DFT results

Formula	Symmetry	Functional	Result
Sr2Co2O5	C2	r²SCAN+U	nearest neighbours (Co–O) 1.76 Å; nearest neighbours (Sr–O) 2.46 Å
RbOsTeO6	P312	DFT (r2SCAN)	nearest neighbours (Te–O) 1.95 Å; nearest neighbours (Os–O) 1.96 Å; nearest neighbours (Rb–O) 2.89 Å
(NH4)3KCu2Cl8·4H2O	P-4	r²SCAN+U+rVV10	nearest neighbours (O–H) 0.98 Å; nearest neighbours (N–H) 1.03 Å; nearest neighbours (Cu–O) 1.95 Å; nearest neighbours (H–Cl) 2.11 Å; nearest neighbours (Cu–Cl) 2.27 Å; nearest neighbours (K–Cl) 3.26 Å
KPuO4	C2/c	DFT (r2SCAN)	nearest neighbours (Pu–O) 1.80 Å; nearest neighbours (K–O) 2.68 Å
Y3InSe2	Immm	r²SCAN+rVV10	nearest neighbours (Y–Se) 2.88 Å; nearest neighbours (Y–In) 2.96 Å
HfPd5Ge	P4/mmm	DFT (r2SCAN)	nearest neighbours (Pd–Ge) 2.52 Å; nearest neighbours (Hf–Pd) 2.81 Å; nearest neighbours (Pd–Pd) 2.81 Å
Y3BiSb2	P-3m1	r²SCAN+rVV10	nearest neighbours (Y–Sb) 3.09 Å; nearest neighbours (Y–Bi) 3.14 Å
Ce2S5	P42/nmc	DFT (r2SCAN)	nearest neighbours (S–S) 2.38 Å; nearest neighbours (Ce–S) 2.82 Å